First-principles data

WHfC (P3m1) was studied in DFT (r2SCAN) (remark: without LO-TO splitting), where its highest zone-center phonon equals 644 cm⁻¹.

TiRuNiAl (P4mm) was studied in DFT (PBEsol), where its lowest optical phonon at the zone centre (negative if imaginary) equals 170.9 cm⁻¹, its resistivity from phonons at 300 K (in the basal plane) equals 15.97 μΩ cm, its resistivity from phonons at 300 K (along c) equals 45.02 μΩ cm, its electron-phonon coupling constant λ equals 0.253 and its electrons' mean free path at 300 K equals 15.47 nm.